Q: What does ωB97M-V//r2SCAN+rVV10 give for the reaction Si3H8 → SiH2(SiH3)* + SiH3* (opening one of the surface's Si-O bonds) on amorphous SiO2 after drying, with exposed, strained Si and a free OH coverage of 1.4 per nm² (simulation cell cross-section 1.45 nm²) (remark: r2SCAN+rVV10 missed its lab check on barriers; one patch of a glass that a learned potential made; the slab has a lower form)?
A: The barrier height measured from the adsorbed state is 1.24 eV and the energy of the transition state with respect to the separated reactants is 0.57 eV.

Q: What does HSE06 on r2SCAN geometries give for SiGe (F-43m) with N on 3.12% of the Ge sites (7.3×10²⁰ cm⁻³) (ordered alloy, periodic array of neutral dopants, at the undoped r2SCAN lattice, site symmetry 3m, no spin-orbit coupling) (remark: not checked against measurements)?
A: The magnetic moment per impurity atom is 1 Bohr magnetons, the local magnetic moment of N is 0.05 Bohr magnetons and the contribution of N's neighbours to the magnetic moment is 0.24 Bohr magnetons.

Q: What does r²SCAN give for an O atom (of a hydroxyl; neighbours Ga at 2.06 Å (which has 5 O), In at 2.25 Å (5 O); H at 0.980 Å; 0.98 Å from the defect) at interstitial H (charge -1; as a hydroxyl; nearest metals Ga at 2.5 Å, In at 2.6 Å, Ga at 2.8 Å, In at 3.2 Å and In at 3.3 Å) in amorphous indium gallium oxide with an atomic In:Ga ratio of 1:1 (remark: not checked against measurements; a learned potential made the glass; metals trap two of the electrons, and in HSE06 such forms are almost never as stable as charge +1; without the cell's charged background, about 0.2 eV higher per unit of positive charge; with the core hole its sign may differ)?
A: The initial-state contribution to the O 1s binding energy shift from the average over O atoms in the defect-free film is -0.09 eV and the initial-state O 1s core-level binding energy shift relative to the same atom in the defect-free structure is -0.04 eV.

Task: estimate the TASK result for a Si vacancy near the interface of nitrided SiO2 on 4H-SiC(11-20) (4H-SiC side, 2.2 Å from interface no. 1) (remark: one site in one model; a metastable level in HSE06; the defect moves or rebonds away from this site; includes a wider rearrangement of the stack; a broken-symmetry spin state; the same calculation in HSE06 missed its lab check).
Answer: thermodynamic transition level ε(0/-1) relative to the 4H-SiC valence band maximum 1.65 eV

Task: estimate the ωB97X-D3(BJ) result for gaseous SnF3 (name: tin trifluoride).
Answer: distance from central Sn to ligand F 1.909 Å and angle subtended at Sn by two F atoms 106 deg

Task: estimate the HSE06 on r2SCAN geometries result for an O atom (neighbours Zn at 2.07 Å (which has 4 O), In at 2.16 Å (4 O), In at 2.21 Å (6 O), In at 2.24 Å (6 O); 3.97 Å from the defect) at an O vacancy holding one H (charge 0; as H on metal; the missing O was bonded to 3 In and 1 Zn; nearest metals In at 1.8 Å, Zn at 2.1 Å, In at 2.2 Å, In at 2.4 Å and Ga at 3.3 Å) in a-InGaZnO (In:Ga:Zn = 2:1:1) (remark: a learned potential made the glass; it may ionize in a larger cell; this form is never the stable one in HSE06).
Answer: s contribution to the local spin moment in the PAW sphere 0.004 electrons and atomic p spin population (PAW sphere) 0.034 electrons

Q: What does HSE06 on r2SCAN geometries give for an H atom (of a hydroxyl; nearest O at 0.974 and 2.07 Å; its O has Ga at 1.96 Å (which has 4 O), Zn at 2.03 Å (4 O), Zn at 2.32 Å (4 O)) at an O vacancy holding two H (charge +2; as one H on metal and a hydroxyl; the missing O was bonded to 1 Ga and 3 Zn; nearest metals Zn at 1.8 Å, Zn at 1.9 Å, Zn at 2.7 Å, Ga at 3.1 Å and In at 3.4 Å) in amorphous InGaZnO4 (remark: such values missed their lab check, which had only other elements; a learned potential made the glass)?
A: The quadrupolar coupling C_Q(²H) is 0.274 MHz and the asymmetry parameter η of the electric field gradient tensor is 0.04.

Task: estimate the scalar-relativistic PBE0 result for a single gas-phase pair of neutral Cd and Au atoms (lowest-energy state found, with respect to the isolated atoms) (remark: not checked against measurements).
Answer: E_int at R = 0.4 Å 8348.5 eV, E_int at R = 0.45 Å 5812.4 eV, E_int at R = 0.5 Å 4177.4 eV, E_int at R = 0.6 Å 2315.2 eV, E_int at R = 0.7 Å 1333.3 eV and E_int at R = 0.8 Å 787.2 eV

Task: estimate the transition-state theory on HSE06-D3(BJ)//r2SCAN+rVV10 result for the reaction PH3 → PH2* + H* (opening one of the surface's Si-Si bonds) on Si(100)-2×1:Cl, with a single Cl on every dimer atom (supercell area 1.18 nm², p_gas = 10 Pa) (remark: r2SCAN+rVV10 missed its lab check on sticking probabilities; with estimated vibrations).
Answer: log10(k/s⁻¹) from the adsorbed state at 250 °C -6.4

Q: What does r²SCAN give for an O atom (bonded to 4 In; 2.70 Å from the defect) at an O vacancy holding one H (charge +1; as H on metal; the missing O was bonded to 3 In and 1 Zn; nearest metals In at 2.1 Å, In at 2.3 Å, Zn at 2.4 Å, In at 2.7 Å and Zn at 3.1 Å) in a-InGaZnO (In:Ga:Zn = 4:2:3) (remark: not checked against measurements; a learned potential made the glass; without the cell's charged background, about 0.2 eV higher per unit of positive charge; with the core hole its sign may differ)?
A: The initial-state contribution to the O 1s binding energy shift from the average over O atoms in the defect-free film is 0.13 eV and the initial-state O 1s core-level binding energy shift relative to the same atom in the defect-free structure is 0.30 eV.

Task: estimate the HSE result for H_i point defect near the interface of a-ZrO2 on a-SiO2 (4.6 Å from interface 1 in a-ZrO2, bonded to 1 O for q = +1 and to 3 Zr for q = -1, EF at the VBM of a-ZrO2, relative to H2 molecules) (remark: one site in one model; not checked against measurements).
Answer: defect formation energy in charge state +1 -3.66 eV

Task: estimate the rev-vdW-DF2//r2SCAN+rVV10 result for the reaction S(surface) + 1/2 O2(g) → O(surface) + 1/2 S2(g) on 1L-MoS2 after S → O exchange of 2.9 S per nm² (1.40 nm^2 surface supercell) (remark: not checked against measurements).
Answer: cumulative average reaction energy up to this coverage, starting from zero -0.50 eV